- amorphous Al2O3 with 7.2×10¹⁴ OH/cm², reaction O-H* + MoOF4 → O-MoOF3* + HF at a full inhibitor layer of acetic acid (bound by AcOH + OH* → C2H3O2* + H2O; 5.4 per nm²), less one molecule per cell,, 1.11 nm² cell, gas at 10 Pa: transition-state theory on optB88-vdW//r2SCAN+rVV10 (remark: not checked against measurements; one patch of a glass that a learned potential made; the reference layer relaxed to a lower form; the slab has a lower form; with estimated vibrations) log10 of the site-normalised net rate (s⁻¹) at 250 °C, parallel reactions not considered -6.2, log10 of the site-normalised net rate (s⁻¹) at 400 °C, parallel reactions not considered -5.0, log10 of the site-normalised net rate (s⁻¹) at 550 °C, parallel reactions not considered -4.2
- clean (0001) facet of Ru, reaction CH3O3S* → CH3O2S* + O* at a full inhibitor layer of methanesulfonic acid (bound by MeSO3H → CH3SO3* + ½ H2; 5.7 per nm²), 1.57 nm² cell: transition-state theory on r2SCAN+rVV10 (remark: this method missed its lab check on layers' densities and losses; faster ways of decomposing weren't searched; the product can fall back, so it assumes a further step that takes 1 s; the products may lie far above their lowest places; with estimated vibrations) log10 of the site-normalised net rate (s⁻¹) at 150 °C, parallel reactions not considered -19.5, log10 of the site-normalised net rate (s⁻¹) at 250 °C, parallel reactions not considered -15.8, log10 of the site-normalised net rate (s⁻¹) at 350 °C, parallel reactions not considered -13.2, log10 of the site-normalised net rate (s⁻¹) at 450 °C, parallel reactions not considered -11.4
- clean (111) facet of Cu, reaction [I]* + HfCp(NMe2)3 → NMe2* + [I]Hf(C5H5)(NMe2)2 (HfCp(NMe2)3 = (cyclopentadienyl)tris(dimethylamido)hafnium) at a full inhibitor layer of iodoethane (bound by EtI → C2H5* + I*; 2.7 per nm²), 1.48 nm² cell, gas at 10 Pa: transition-state theory on rev-vdW-DF2//r2SCAN+rVV10 (remark: not checked against measurements; from a constrained structure, not a true saddle; with estimated vibrations) log10 of the site-normalised net rate (s⁻¹) at 150 °C, parallel reactions not considered -18.2, log10 of the site-normalised net rate (s⁻¹) at 250 °C, parallel reactions not considered -15.2, log10 of the site-normalised net rate (s⁻¹) at 350 °C, parallel reactions not considered -13.2
- methylated amorphous SiO2 with 2.8 × 10¹⁴ Si-CH3/cm² and 1.4 × 10¹⁴ OH/cm² (SiOCH model), reaction O-H* + Mo(NMe2)4 → O-Mo(NMe2)3* + HNMe2 (Mo(NMe2)4 = tetrakis(dimethylamido)molybdenum), 1.45 nm² cell, gas at 10 Pa: transition-state theory on rev-vdW-DF2//r2SCAN+rVV10 (remark: this method missed its lab check on sticking probabilities; its electronic state is in doubt; one patch of a glass that a learned potential made; the slab may have a lower form) log10 of the site-normalised net rate (s⁻¹) at 150 °C, parallel reactions not considered 4.2, log10 of the site-normalised net rate (s⁻¹) at 250 °C, parallel reactions not considered 3.9, log10 of the site-normalised net rate (s⁻¹) at 350 °C, parallel reactions not considered 3.2, log10 of the site-normalised net rate (s⁻¹) at 450 °C, parallel reactions not considered 2.5
- amorphous Si3N4 with 4.3 NH2 and 4.3 NH per nm², reaction N-H* + Ru(EtCp)2 → N-Ru(EtCp)* + EtCpH (Ru(EtCp)2 = bis(ethylcyclopentadienyl)ruthenium) at a full inhibitor layer of HCOOH (bound by HCOOH + NH2* → CHO2* + NH3; 4.3 per nm²), 1.16 nm² cell, gas at 10 Pa: transition-state theory on ωB97M-V//r2SCAN+rVV10 (remark: not checked against measurements; its edge-sharing tetrahedra may be unusually reactive; one patch of a glass that a learned potential made; the slab has a lower form; with estimated vibrations) log10 of the site-normalised net rate (s⁻¹) at 150 °C, parallel reactions not considered -28.6, log10 of the site-normalised net rate (s⁻¹) at 250 °C, parallel reactions not considered -23.3, log10 of the site-normalised net rate (s⁻¹) at 350 °C, parallel reactions not considered -19.8
- TiN(100) (clean surface), reaction Mo(PhEt)2 → C16H19Mo* + H* (by C-H scission, on the surface's metal atoms; Mo(PhEt)2 = bis(ethylbenzene)molybdenum), 1.16 nm² cell, gas at 10 Pa: transition-state theory on rev-vdW-DF2//r2SCAN+rVV10 (remark: this method missed its lab check on sticking probabilities; a structure isn't fully relaxed; assumes that the H is carried off; crowded by its periodic images) log10 of the site-normalised net rate (s⁻¹) at 150 °C, parallel reactions not considered -2.9, log10 of the site-normalised net rate (s⁻¹) at 250 °C, parallel reactions not considered -2.7, log10 of the site-normalised net rate (s⁻¹) at 350 °C, parallel reactions not considered -2.6, log10 of the site-normalised net rate (s⁻¹) at 450 °C, parallel reactions not considered -2.4
- clean (110) facet of W, reaction [C5H7O2]* + MoO2Cl2 → Cl* + [C5H7O2]MoO2Cl* at a full inhibitor layer of acetylacetone (enol) (bound by Hacac → C5H7O2* + ½ H2; 2.7 per nm²), 1.48 nm² cell, gas at 10 Pa: transition-state theory on optB88-vdW//r2SCAN+rVV10 (remark: not checked against measurements; an unconfirmed saddle; the product can fall back, so it assumes a further step that takes 1 s; the top may be a constrained point on the way into the layer; with estimated vibrations) log10 of the site-normalised net rate (s⁻¹) at 250 °C, parallel reactions not considered -13.5, log10 of the site-normalised net rate (s⁻¹) at 400 °C, parallel reactions not considered -13.7, log10 of the site-normalised net rate (s⁻¹) at 550 °C, parallel reactions not considered -13.7
- bare Co(0001), reaction Hf(NMe2)4 → C8H23HfN4* + H* (by C-H scission; Hf(NMe2)4 = tetrakis(dimethylamido)hafnium) at a full inhibitor layer of aniline (bound by aniline → C6H6N* + ½ H2; 2.0 per nm²), less one molecule per cell,, 1.47 nm² cell, gas at 10 Pa: transition-state theory on optB88-vdW//r2SCAN+rVV10 (remark: not checked against measurements; assumes that the H is carried off; no path to this product was searched; with estimated vibrations) log10 of the site-normalised net rate (s⁻¹) at 150 °C, parallel reactions not considered 1.7, log10 of the site-normalised net rate (s⁻¹) at 250 °C, parallel reactions not considered 0.4, log10 of the site-normalised net rate (s⁻¹) at 350 °C, parallel reactions not considered -0.5
- amorphous HfO2 with 6.7 OH per nm², reaction O-H* + Hf(MeCp)2Me2 → O-Hf(MeCp)2Me* + CH4 (Hf(MeCp)2Me2 = dimethylbis(methylcyclopentadienyl)hafnium), 1.19 nm² cell, gas at 10 Pa: transition-state theory on rev-vdW-DF2//r2SCAN+rVV10 (remark: this method missed its lab check on sticking probabilities; a higher saddle may lie on the way; an approximate top, which may be no true saddle; crowded by its periodic images; one patch of a glass that a learned potential made) log10 of the site-normalised net rate (s⁻¹) at 150 °C, parallel reactions not considered -0.1, log10 of the site-normalised net rate (s⁻¹) at 250 °C, parallel reactions not considered -0.7, log10 of the site-normalised net rate (s⁻¹) at 350 °C, parallel reactions not considered -1.1, log10 of the site-normalised net rate (s⁻¹) at 450 °C, parallel reactions not considered -1.3